Simulation summary

According to r2SCAN+rVV10, the (110) facet of Nb2IrPd in P4/mmm, #123 (6.0 Å film) has a γ_surf of 2.7 J m⁻².
At the mTASK level, the (11-20) facet of GaBAs2 in P3m1, #156 (14.6 Å film) shows an E_vac − E_CBM of 3.7 eV.
According to r2SCAN, the (110) facet of HfRhPdSn in F-43m, #216 (4.6 Å film) has an average nearest-neighbor distance ⟨dNN⟩ of 2.617 Å, a vertical distance between the film's topmost and bottommost nuclei of 2.580 Å and a closest atom–atom distance of 2.512 Å.
At the HISS level, the (11-20) facet of MgO in P63mc, #186 (6.5 Å film) shows an E_vac − E_CBM of 1.9 eV. Experiment gives MgO (Fm-3m) an electron affinity of 1 eV.
At the PBEsol level, Fe5Sn in P-3m1, #164 shows a near-Fermi-level density of states (DOS, window half-width ≈ 0.2 eV) of 0.795 states/eV per atom, a spin polarization around the Fermi energy of -22.91 %, a shear modulus (VRH average) of 67.93 GPa, an E_VRH of 179.8 GPa, an elastic stiffness c11 of 317.3 GPa and an elastic stiffness c12 of 131.2 GPa.
According to LDA, a nanosheet of In8Te2Se3S3 in Cm, #8 (2 layers) has a computed bandgap energy of 0.8 eV.
According to r2SCAN, PdCuIn4 in I422, #97 has a unit-cell parameter a of 6.646 Å, a length of lattice vector c of 5.405 Å, a volumetric mass density of 8.755 g/cm³, an average nearest-neighbor distance ⟨dNN⟩ of 2.791 Å and a closest atom–atom distance of 2.702 Å.
At the HSE06 level, a film with its surfaces parallel to the (110) planes of Pd3Te (about 14 Å thick) shows a near-Fermi-level density of states (DOS, window half-width ≈ 0.2 eV) of 0.273 states/eV per atom.
At the r2SCAN level, the (100) facet of CaIr2SiGe in I4mm, #107 (8.2 Å film) shows a γ_surf of 1.8 J m⁻².
According to HSE06, the (11-20) facet of Ga5NP3As in R3m, #160 (3.8 Å film) has a computed bandgap energy of 3.0 eV.
At the HSE06 level, GaAl4PAs4 in Cm, #8 shows a closest atom–atom distance of 2.378 Å.
According to vdW-DF-cx, Lu2Sc4Zn5Si in C2/m, #12 (remark: doubtful: it includes the strain energy of another functional's geometry) has an enthalpy of mixing ΔH_mix from the Cmmm end members Sc6Zn5Si and Lu6Zn5Si of 3.019 meV per atom.
At the PBEsol level, the (101) facet of Mg2La3Ag in P4/mmm, #123 (11.0 Å film) shows a work function of 2.9 eV.
According to PBEsol, Mg2GeO4 in Imma, #74 has a formation enthalpy of -2.4 eV/atom.
According to PBEsol, Ag incorporated on the Ni sublattice (AgNi) in YbNi2Si2 in I4/mmm, #139 (1 in 10) (remark: doubtful: the average over energy may be far from the value at the Fermi level itself, and can even change the other way) has a near-Fermi-level density of states (DOS, window half-width ≈ 0.4 eV) of 2.567 states/eV per atom.
At the BEEF-vdW level, the (100) facet of VPt4 in I4/m, #87 (9.2 Å film) shows a computed bandgap energy of 0.0 eV.